Computed values

With PBEsol, we obtain for the tetragonal P42/nmc phase of HfO$_2$ in which yttrium replaces 6.25% of the cations, filling consecutive cation planes normal to the polar phase's b axis one at a time, and 1.56% of the oxygen atoms are removed for charge balance (Hf$_{30}$Y$_2$O$_{63}$ supercell, cell shape and volume relaxed to zero stress) (remark: not checked against measurements; the tetragonal cell is distorted, and is tetragonal only on average; the cell is held, and may deform if free; the atoms moved further after the cell was relaxed, which leaves some stress) a mean optical permittivity of 5.09.
With r²SCAN+rVV10, we obtain for the etch step (*N)(*O)2Si(OH) + H2O(g) → (*N)(*O)Si(OH)2 + *OH (H2O breaking the Si-O back bond) on amorphous Si2N2O with 1.7 NH2, 3.4 OH and 3.4 NH per nm² (at the Si that starts bonded to O at 1.62, O at 1.63, O at 1.63 and N at 1.71 Å, whose 1.63 Å bond breaks, 1.18 nm² cell) (remark: its edge-sharing tetrahedra may be unusually reactive; one patch of a glass that a learned potential made; one site of one small amorphous model; the surface is metastable, as it has a lower form) a change in the cell's outward dipole (with the products adsorbed, from the surface before the step) of 0.35 e Å.